Computed values

* ScAgSnS4 in Imma: AM05 (remark: doubtful: the gap is so narrow that the bands may be crossed or inverted) calculated bandgap energy 0.07 eV